Computed values

compound & symmetry & system & functional & remark & result \\
\hline
tetragonal Ba5 O2 Sb2 & #123 & - & DFT (r2SCAN) & - & electronic permittivity by r2SCAN 7.43 \\
hexagonal Hf2 Mo3 N6 & #193 & (11-20) facet & DFT (r2SCAN) & - & work function 3.9 eV \\
orthorhombic Hg2 O4 Si1 & #70 & - & hybrid DFT (HSE06) & - & calculated band gap 3.0 eV \\
Gd2Ge2O7 & P41212 & - & hybrid DFT (HSE06) & the magnetic order is undecided & magnetic moment 0.0 μB/atom \\
tetragonal Na1 Sb1 Sr2 Te1 & #129 & (1 1 1) facet & r²SCAN+rVV10 & - & surface energy 0.5 J/m2 \\
rhombohedral B8 Ga3 Mg1 O24 Ru4 & #148 & - & DFT (r2SCAN) & - & volume 9 Å³/atom \\
ReN2H & P63mc & - & r²SCAN+rVV10 & - & formation energy -0.3 eV/atom \\
CuAlF6 & C2/m & - & hybrid DFT (HSE06) & - & calculated least direct gap 3.48 eV \\
Sc2ZrMoN4 & P2/c & (10-1) surface & DFT (r2SCAN) & - & surface energy 1.4 J/m2 \\
triclinic Cd15 Ge8 P32 Pb1 Si8 & #1 & (1 0 -1) facet & DFT (r2SCAN) & may be polar & surface energy 0.7 J/m2 \\
trigonal Ag1 F30 In4 Li2 Rh5 & #147 & - & DFT (r2SCAN) & - & magnetic moment 0.0 μB/atom \\
orthorhombic Ru1 Ta4 Te4 & #72 & - & DFT (r2SCAN) & - & density 8.58 g/cm³; energy above competing phases 22 meV/atom; cohesive energy 5.64 eV/atom; states at Fermi level 0.48 per eV per atom \\
orthorhombic Ag1 Cu2 Hf1 Li1 S2 Te2 & #35 & - & DFT (r2SCAN) & - & formation energy -0.7 eV/atom \\
ScZr5N6 & C2/m & - & DFT (r2SCAN) & - & bulk modulus 256 GPa \\
tetragonal Hg2 Pt5 Ti1 & #139 & - & DFT (r2SCAN) & - & density 17.97 g/cm³; energy above competing phases 83 meV/atom; cohesive energy 4.70 eV/atom; states at Fermi level 0.68 per eV per atom \\
hexagonal Ba2 Hf1 O6 Ta1 & #194 & (20-23) facet & DFT (r2SCAN) & may be polar & surface energy 1.3 J/m2 \\